Calculated properties

1. ordered In₀.₂₅Al₀.₇₅As (P4̄3m, No. 215), Ru_In center, ordered phase of the alloy: DD-RSH-CAM distance from the Ru atom to its nearest neighbour, As (charge +1) 2.37 Å, displacement of the Ru atom from the lattice site (charge +1) 0.02 Å, distance from the Ru atom to its nearest neighbour, As (charge 0) 2.40 Å, displacement of the Ru atom from the lattice site (charge 0) 0.10 Å, distance from the Ru atom to its nearest neighbour, As (charge -1) 2.45 Å, displacement of the Ru atom from the lattice site (charge -1) 0.00 Å